Crystal & Symmetry & Functional & Result \\
\hline
AlPt$_{2}$Y & #225 & r2SCAN & formation energy from the elements -1.04 eV atom⁻¹ \\
Be$_{2}$Os$_{4}$Si$_{3}$ & #166 & r2SCAN & volume per atom 12.8 Å³ per atom \\
Bi$_{2}$Ca$_{2}$Ba & #164 & r²SCANh & net magnetization 0.00 μB per atom \\
CdSi$_{4}$P$_{4}$Cl$_{2}$ & #164 & r²SCAN+rVV10 & volumetric mass density 2.93 g/cm3; formation energy with respect to competing phases 25 meV/atom; energy of cohesion 3.89 eV atom⁻¹ \\